{"formula": "pristine RuAl(110)", "case": "surface Ru atom (bonded to 6 Al and 4 Ru, and to Al of the adsorbate; level with the adsorbate-free surface's top heavy atom) beside reacted AlMe2(OiPr) (split into C4H10AlO (on Al and Ru) and CH3 (on Ru)), coverage 1.00 per nm²", "xc": "r2SCAN ΔSCF on r2SCAN+rVV10 geometries", "remark": "its lab check passed, but had no case like this; other products may be lower", "Ru 3d5/2 core-level shift with respect to the substrate line [eV]": -0.12, "initial-state Ru 3d5/2 chemical shift referenced to the substrate signal [eV]": -0.07, "Ru 3d5/2 core-level shift from the substrate line (final-state part only) [eV]": -0.05}